Simulation summary

Calculations on MgRh4Zn2Ga in P4/mmm with DFT-r2SCAN (remark: metallic, and in good metals electrons carry most of the heat) yield a Pugh's ductility index (B/G) of 2.05, a longitudinal sound velocity v_L of 5.52 km s⁻¹, a shear wave velocity of 3.00 km s⁻¹, an average sound velocity of 3.35 km s⁻¹, a Debye temperature (Θ_D) of 417 K and a κ_min of 1.1 W m⁻¹ K⁻¹.
Calculations on hexagonal Dy2OSeF2 in No. 176 with DFT-r2SCAN yield a Pugh's ductility index (B/G) of 1.80, a longitudinal sound velocity v_L of 4.69 km s⁻¹, a shear wave velocity of 2.65 km s⁻¹, an average sound velocity of 2.95 km s⁻¹, a Debye temperature (Θ_D) of 350 K and a κ_min of 0.88 W m⁻¹ K⁻¹.